[r²SCAN] cubic titanium tantalum nitride TiTa3N4 (space group Pm-3m), (110) surface (remark: perhaps lowered by a distortion): surface energy σ = 1.83 J/m^2